Simulation summary

binary-encounter-Bethe (BEB) theory on Hartree-Fock orbitals with an ωB97M-V threshold predicts that gaseous Ni(OH)(Me-amd) (name: (N,N'-dimethylacetamidinato)(hydroxo)nickel) (remark: not checked against measurements; Hartree-Fock's electronic state may differ from DFT's) has a total electron-impact ionization cross section at 8 eV of 0.0429 Å², a total electron-impact ionization cross section at 10 eV of 0.429 Å², a total electron-impact ionization cross section at 12 eV of 0.864 Å², a total electron-impact ionization cross section at 15 eV of 2.19 Å², a total electron-impact ionization cross section at 20 eV of 5.48 Å² and a total electron-impact ionization cross section at 30 eV of 10.9 Å².
binary-encounter-Bethe (BEB) theory on Hartree-Fock orbitals with an ωB97M-V threshold predicts that gaseous Pt(acac)2 (name: bis(acetylacetonato)platinum) (remark: not checked against measurements; Hartree-Fock's electronic state may differ from DFT's) has a total electron-impact ionization cross section at 8 eV of 0.0554 Å², a total electron-impact ionization cross section at 10 eV of 0.551 Å², a total electron-impact ionization cross section at 12 eV of 1.66 Å², a total electron-impact ionization cross section at 15 eV of 4.00 Å², a total electron-impact ionization cross section at 20 eV of 10.3 Å² and a total electron-impact ionization cross section at 30 eV of 20.7 Å².
binary-encounter-Bethe (BEB) theory on Hartree-Fock orbitals with an ωB97M-V threshold predicts that gaseous Rh(EtCp)(cod) (name: (1,5-cyclooctadiene)(ethylcyclopentadienyl)rhodium) (remark: not checked against measurements; Hartree-Fock's electronic state may differ from DFT's) has a total electron-impact ionization cross section at 8 eV of 0.317 Å², a total electron-impact ionization cross section at 10 eV of 1.13 Å², a total electron-impact ionization cross section at 12 eV of 2.77 Å², a total electron-impact ionization cross section at 15 eV of 6.53 Å², a total electron-impact ionization cross section at 20 eV of 14.8 Å² and a total electron-impact ionization cross section at 30 eV of 27.5 Å².
binary-encounter-Bethe (BEB) theory on Hartree-Fock orbitals with an ωB97M-V threshold gives gaseous SiMe2(NH2) (name: amidodimethylsilicon) (remark: not checked against measurements) a total electron-impact ionization cross section at 8 eV of 0.287 Å², a total electron-impact ionization cross section at 10 eV of 0.696 Å², a total electron-impact ionization cross section at 12 eV of 1.10 Å², a total electron-impact ionization cross section at 15 eV of 2.15 Å², a total electron-impact ionization cross section at 20 eV of 4.81 Å² and a total electron-impact ionization cross section at 30 eV of 8.56 Å².
binary-encounter-Bethe (BEB) theory on Hartree-Fock orbitals with an ωB97M-V threshold predicts that gaseous ZrCp2Me (name: bis(cyclopentadienyl)(methyl)zirconium) (remark: not checked against measurements; Hartree-Fock's electronic state may differ from DFT's) has a total electron-impact ionization cross section at 8 eV of 0.562 Å², a total electron-impact ionization cross section at 10 eV of 1.61 Å², a total electron-impact ionization cross section at 12 eV of 3.63 Å², a total electron-impact ionization cross section at 15 eV of 6.59 Å², a total electron-impact ionization cross section at 20 eV of 12.7 Å² and a total electron-impact ionization cross section at 30 eV of 21.5 Å².
binary-encounter-Bethe (BEB) theory on Hartree-Fock orbitals with an ωB97M-V threshold gives gaseous RhCp(NH3) (name: ammine(cyclopentadienyl)rhodium) (remark: not checked against measurements; Hartree-Fock's electronic state may differ from DFT's) a total electron-impact ionization cross section at 8 eV of 0.635 Å², a total electron-impact ionization cross section at 10 eV of 1.80 Å², a total electron-impact ionization cross section at 12 eV of 3.24 Å², a total electron-impact ionization cross section at 15 eV of 5.59 Å², a total electron-impact ionization cross section at 20 eV of 9.71 Å² and a total electron-impact ionization cross section at 30 eV of 15.7 Å².
binary-encounter-Bethe (BEB) theory on Hartree-Fock orbitals with an ωB97M-V threshold gives gaseous Ir(MeCp)(chd) (name: (1,3-cyclohexadiene)(methylcyclopentadienyl)iridium) (remark: not checked against measurements; Hartree-Fock's electronic state may differ from DFT's) a total electron-impact ionization cross section at 8 eV of 0.229 Å², a total electron-impact ionization cross section at 10 eV of 1.13 Å², a total electron-impact ionization cross section at 12 eV of 2.85 Å², a total electron-impact ionization cross section at 15 eV of 6.19 Å², a total electron-impact ionization cross section at 20 eV of 13.1 Å² and a total electron-impact ionization cross section at 30 eV of 23.3 Å².
binary-encounter-Bethe (BEB) theory on Hartree-Fock orbitals with an ωB97M-V threshold gives gaseous Ta(NtBu)(NEtMe)3 (name: (tert-butylimido)tris(ethylmethylamido)tantalum (TBTEMT)) (remark: not checked against measurements; Hartree-Fock's electronic state may differ from DFT's) a total electron-impact ionization cross section at 8 eV of 0.110 Å², a total electron-impact ionization cross section at 10 eV of 0.828 Å², a total electron-impact ionization cross section at 12 eV of 2.25 Å², a total electron-impact ionization cross section at 15 eV of 5.98 Å², a total electron-impact ionization cross section at 20 eV of 16.1 Å² and a total electron-impact ionization cross section at 30 eV of 31.5 Å².